DFT results

r2SCAN+rVV10 run on hydroxylated α-cristobalite SiO2(101) (single silanols, 4.9 OH/nm²), reaction O-GeH3* + H2O → O-GeH2(OH)* + H2 (co-reactant's ligand exchange; following O-H* + Ge2H6 → O-GeH3* + GeH4; the grafted Ge is bonded to one O of the surface; GeH3 = germyl), periodic cell with a 1.63 nm² cross section finished: final-state Ge–O bond length (new bond) = 1.77 angstrom, final-state H–O bond length (new bond) = 0.98 angstrom